Simulation summary

With r2SCAN, we obtain for Ba3CaRe2N6 in P-3m1 an electrons per atom (filled shells, Ba 5p) of 6.0, a band centre from the valence band top (filled shells, Ba 5p) of -12.60 eV, an electrons per atom (filled shells, Re 5d) of 4.7, a band centre from the valence band top (filled shells, Re 5d) of -3.51 eV, an electrons per atom (filled shells, N 2p) of 4.3 and a band centre from the valence band top (filled shells, N 2p) of -2.67 eV.
Calculations on SnGe2As4 in P-42m, #111 with r2SCAN+rVV10 yield an electrons per atom (filled shells, Sn 5s) of 1.3, a band centre from the valence band top (filled shells, Sn 5s) of -7.72 eV, an electrons per atom (filled shells, Sn 5p) of 2.3, an electrons per atom (filled shells, Ge 4s) of 1.4, a band centre from the valence band top (filled shells, Ge 4s) of -9.07 eV and an electrons per atom (filled shells, Ge 4p) of 2.5.
Calculations on WMnPt14 in P4/mmm, #123 with r2SCAN yield an electrons per atom (filled shells, W 5d) of 4.7, a band centre from the Fermi level (filled shells, W 5d) of -3.95 eV, an electrons per atom (filled shells, Mn 3d) of 5.5, a band centre from the Fermi level (filled shells, Mn 3d) of -2.90 eV, an electrons per atom (filled shells, Pt 5d) of 8.9 and a band centre from the Fermi level (filled shells, Pt 5d) of -3.52 eV.
Calculations on CrNi6Zn in P4/mmm, #123 with r2SCAN yield an electrons per atom (filled shells, Cr 3d) of 5.1, a band centre from the Fermi level (filled shells, Cr 3d) of -2.63 eV, an electrons per atom (filled shells, Ni 3d) of 8.9, a band centre from the Fermi level (filled shells, Ni 3d) of -2.10 eV, an electrons per atom (filled shells, Zn 3d) of 10 and a band centre from the Fermi level (filled shells, Zn 3d) of -7.38 eV.
With r2SCAN, we obtain for CsGaMo2O8 in P-3m1, #164 an electrons per atom (filled shells, Mo 4d) of 3.4, a band centre from the valence band top (filled shells, Mo 4d) of -3.44 eV, an electrons per atom (filled shells, O 2p) of 4.8 and a band centre from the valence band top (filled shells, O 2p) of -1.81 eV.
With r2SCAN, we obtain for ZrNi9Sb2 in P4/mmm, #123 an electrons per atom (filled shells, Zr 4d) of 3.2, a band centre from the Fermi level (filled shells, Zr 4d) of -3.30 eV, an electrons per atom (filled shells, Ni 3d) of 8.9, a band centre from the Fermi level (filled shells, Ni 3d) of -2.11 eV, an electrons per atom (filled shells, Sb 5s) of 1.6 and a band centre from the Fermi level (filled shells, Sb 5s) of -11.14 eV.
Calculations on (C4H6O6)(C4H4N2) in P1, #1 with r2SCAN+rVV10 yield an electrons per atom (filled shells, C 2p) of 2.5, a band centre from the valence band top (filled shells, C 2p) of -5.45 eV, an electrons per atom (filled shells, H 1s) of 0.6, a band centre from the valence band top (filled shells, H 1s) of -6.13 eV, an electrons per atom (filled shells, O 2p) of 4.7 and a band centre from the valence band top (filled shells, O 2p) of -3.56 eV.
Calculations on Ba2NiSn3 in Fmmm, #69 with r2SCAN yield an electrons per atom (filled shells, Sn 5p) of 3.3 and a band centre from the Fermi level (filled shells, Sn 5p) of -2.03 eV.
With r2SCAN, we obtain for Ba3YAl2O8 in P2/c, #13 an electrons per atom (filled shells, O 2p) of 5.2 and a band centre from the valence band top (filled shells, O 2p) of -1.43 eV.
Calculations on C9H12O8Zn in P-1, #2 with r2SCAN+rVV10 yield an electrons per atom (filled shells, Zn 3d) of 10, a band centre from the valence band top (filled shells, Zn 3d) of -4.59 eV, an electrons per atom (filled shells, H 1s) of 0.5, a band centre from the valence band top (filled shells, H 1s) of -6.35 eV, an electrons per atom (filled shells, C 2p) of 2.6 and a band centre from the valence band top (filled shells, C 2p) of -5.18 eV.
With r2SCAN, we obtain for Ca8InSn2 in C2/m, #12 an electrons per atom (filled shells, Sn 5p) of 4.4 and a band centre from the Fermi level (filled shells, Sn 5p) of -2.09 eV.
Calculations on La5PtZn4 in P4/mmm, #123 with r2SCAN yield an electrons per atom (filled shells, La 5d) of 2.5, a band centre from the Fermi level (filled shells, La 5d) of -1.79 eV, an electrons per atom (filled shells, La 4f) of 0.2, a band centre from the Fermi level (filled shells, La 4f) of -1.31 eV, an electrons per atom (filled shells, Pt 5d) of 8.9 and a band centre from the Fermi level (filled shells, Pt 5d) of -3.26 eV.
With r2SCAN+rVV10, we obtain for Ho2Te5 in Cmcm, #63 an electrons per atom (filled shells, Ho 5d) of 2.0, an electrons per atom (filled shells, Te 5s) of 1.8, a band centre from the Fermi level (filled shells, Te 5s) of -11.47 eV, an electrons per atom (filled shells, Te 5p) of 4.3 and a band centre from the Fermi level (filled shells, Te 5p) of -3.13 eV.
With r2SCAN+rVV10, we obtain for Cs2LiScI6 in P-3m1, #164 an electrons per atom (filled shells, Cs 5p) of 6.0, a band centre from the valence band top (filled shells, Cs 5p) of -7.58 eV, an electrons per atom (filled shells, Sc 3d) of 1.6, an electrons per atom (filled shells, I 5p) of 5.5 and a band centre from the valence band top (filled shells, I 5p) of -1.48 eV.
Calculations on Ti2V2In in I4/mmm, #139 with r2SCAN yield an electrons per atom (filled shells, In 5p) of 2.6 and a band centre from the Fermi level (filled shells, In 5p) of -2.84 eV.
With r2SCAN, we obtain for Y3Fe6CoNi2 in R-3m, #166 an electrons per atom (filled shells, Ni 3d) of 8.8 and a band centre from the Fermi level (filled shells, Ni 3d) of -2.27 eV.